Calculations on CsHF (C2/m) (at 1.5 GPa) with r2SCAN yield a unit cell dimension a of 5.749 Å, a unit-cell parameter b of 5.749 Å, a unit cell dimension c of 8.007 Å, a density ρ of 4.093 g cm⁻³, a mean nearest-neighbour (NN) spacing of 1.914 Å and a relative volume change of -12.20 %.
With r2SCAN, we obtain for AgZn<sub>2</sub>I<sub>5</sub> (silver zinc iodide) (P1, no. 1) a ΔH<sub>f</sub> of -0.7 eV atom⁻¹.
Calculations on Bi<sub>2</sub>Si<sub>2</sub>O<sub>7</sub> (C2/m, no. 12) with r2SCAN yield a V/N of 14 Å3/atom.
Calculations on double perovskite NaLa<sub>2</sub>TaO<sub>6</sub> (+1% axial strain in the [100] direction) with r2SCAN (remark: without LO-TO splitting) yield a highest Γ-point phonon frequency of 736 cm^-1.
Calculations on BaPdTe (F-43m) with B1WC yield a computed band gap E<sub>g</sub> of 1.6 eV.
Calculations on ordered MnFe<sub>2</sub>Al<sub>0.5</sub>In<sub>2.5</sub> (I4/mmm, no. 139) with PBEsol+DMFT yield a max. long-lived d moment (PM state) of 3.225 μ_B and a maximum equal-time d-shell moment of 3.425 μ_B.
Calculations on Pb<sub>6</sub>S<sub>2</sub>Se<sub>3</sub>Te (P2/m, no. 10) with PBEsol yield a wavenumber of the lowest-lying optical phonon at the Brillouin zone centre (negative if imaginary) of 32.90 cm^-1, an orientation-averaged phonon thermal conductivity at 300 K of 1.217 W/mK and an average lattice thermal conductivity of the isotopically pure crystal at 300 K of 1.219 W/mK.
With DD-RSH-CAM, we obtain for HgBeZn2S2Se2 (P2) a computed direct band gap of 2.488 eV.
Calculations on the Cu-Ag compound CuAg (P-6m2, no. 187) with BEEF-vdW yield a ΔH<sub>f</sub> of 0.1 eV atom⁻¹.
With r2SCAN+D3(BJ), we obtain for SO<sub>3</sub> (P2<sub>1</sub>/c, no. 14) (strained +1.5% in shear between [001] and [010]) (remark: without LO-TO splitting) a highest Γ-point phonon frequency of 1527 cm^-1.
Calculations on ordered ZnSn<sub>0.5</sub>Ge<sub>0.5</sub>P<sub>2</sub> (I-4, no. 82) with HISS yield a computed direct band gap of 2.366 eV.
With PBEsol, we obtain for ZnCrO<sub>4</sub> (zinc chromium oxide) (P2/c, no. 13) an average electron effective mass of 1.01 m₀.